Ba₃Sr₃Ir₃Al₂Ga (space group Cm, No. 8), +1.6% uniaxial strain along [010], other dimensions held
functional: hybrid DFT (HSE06)
density of states within about 0.4 eV of the Fermi energy: 0.670 states/eV per atom
E_strain: 1.805 meV/atom
applied uniaxial stress (σ > 0 for tension): 0.967 GPa

HfRh (space group Pmma)
functional: HSEsol
density of states within about 0.4 eV of the Fermi energy: 0.517 states/eV per atom

Ag-In compound Ag₁₃In₃ (space group Amm2, No. 38)
functional: DFT-LDA
density of states within about 0.4 eV of the Fermi energy: 0.297 states/eV per atom

In₂Au₄BiSb (indium gold bismuth antimonide) (space group Amm2, No. 38)
functional: vdW-DF
density of states within about 0.4 eV of the Fermi energy: 0.386 states/eV per atom

Co-Rh-Pd compound CoRh₆Pd (space group P4/mmm, No. 123)
functional: hybrid DFT (HSE06)
density of states within about 0.4 eV of the Fermi energy: 0.806 states/eV per atom
electron spin polarization in an energy window around EF: -21.22 %
highest spin magnetic moment among all atomic sites: 2.473 μ_B

TiCoNiAl (space group P4222)
functional: HISS
density of states within about 0.4 eV of the Fermi energy: 0.508 states/eV per atom

Sc-Cu-Ga compound Sc₂Cu₉Ga (space group P4/mmm, No. 123), on the lattice of Sc2Co9Ga
functional: DFT (PBEsol)
density of states within about 0.4 eV of the Fermi energy: 0.540 states/eV per atom

Ta2Co3NiSi6 (space group R3m), at 12 GPa
functional: MS0
density of states within about 0.4 eV of the Fermi energy: 0.330 states/eV per atom

NbS₂ (niobium sulfide) (space group P6̄m2, No. 187), +1.5% shear strain between [11-20] and [1-100]
functional: vdW-DF
density of states within about 0.4 eV of the Fermi energy: 0.720 states/eV per atom

Ru-In-Pb compound Ru₂In₃Pb (space group Pmma, No. 51)
functional: OFR2
density of states within about 0.4 eV of the Fermi energy: 0.591 states/eV per atom

CoPtNi₄Si₆ (cobalt platinum nickel silicide) (space group Pmm2, No. 25)
functional: DFT (r2SCAN)
density of states within about 0.4 eV of the Fermi energy: 0.219 states/eV per atom

Ni₁₂MgSi₃ (nickel magnesium silicide) (space group P4/mmm, No. 123)
functional: WC
density of states within about 0.4 eV of the Fermi energy: 0.909 states/eV per atom
highest spin magnetic moment among all atomic sites: 0.003 μ_B

Ni₆SiC₂F₆ (space group P3̄1m, No. 162)
functional: LDA+U
density of states within about 0.4 eV of the Fermi energy: 0.123 states/eV per atom

ordered HfTaS₂.₅Se₁.₅ (space group P3m1, No. 156), at 3 GPa
functional: r2SCAN+D3(BJ)
density of states within about 0.4 eV of the Fermi energy: 0.322 states/eV per atom

YAu2Sn (space group Fm-3m)
functional: DFT (PBEsol)
density of states within about 0.4 eV of the Fermi energy: 0.344 states/eV per atom

Hf₄CO (space group Imma, No. 74)
functional: hybrid DFT (HSE06)
density of states within about 0.4 eV of the Fermi energy: 0.464 states/eV per atom
E − E(Cmmm): 77.56 meV/atom